| crystal | symmetry | system | theory | remark | electron effective mass [m_e] |
|---|---|---|---|---|---|
| GeSi2 | Imma | under an applied pressure of 3 GPa | PBEsol | doubtful | 0.33 |
| AlO3Sc | Cm | uniaxial strain ∥ [100]: -2.4%, transverse dimensions constant | PBEsol | doubtful | 1.60 |
| KScSn2O6 | Amm2 | on the lattice of KScTi2O6 | r2SCAN | - | 0.31 |
| HfO6SnSr2 | P4/mmm | under an applied pressure of 6 GPa | PBE | - | 0.31 |
| GeO8Sn3 | P2 | - | LAK | - | 0.22 |
| RuO4 | C2/c | at 4 GPa | r2SCAN+rVV10 | - | 2.96 |
| NaLiS2 | P3m1 | - | PBE+D3(BJ)-ATM | - | 0.50 |
| InN5Sc3Y | Cm | under uniaxial strain of +1.2% in the [010] direction | PBE | - | 0.39 |
| BiCaMg2P | P3m1 | +3.6% (11-20) biaxial strain | PBE | doubtful: the gap is so narrow that the bands may be inverted | 0.11 |
| Br3Cl3Cs2Sn2 | Pmm2 | -1.2% (001) biaxial strain | r2SCAN | - | 0.26 |
| Cd5SSe5Zn | Cm | uniaxial strain ∥ [010]: +2.4%, transverse dimensions constant | PBE | - | 0.06 |
| ilmenite-type O3SnZn | - | +3% (0001) biaxial strain | PBEsol | - | 0.16 |
| Sb2STe2 | - | sheet, -1.2% biaxial strain in its plane | PBE | - | 0.14 |
| Hf4O7S | P1 | uniaxial strain ∥ [010]: +2%, transverse dimensions constant | LDA | - | 1.63 |
| Mo3Te8W | Pmm2 | - | r2SCAN+rVV10 | doubtful | 0.48 |
| Mg4SSeTe2 | Pm | under an applied pressure of 1.5 GPa | LDA | - | 0.20 |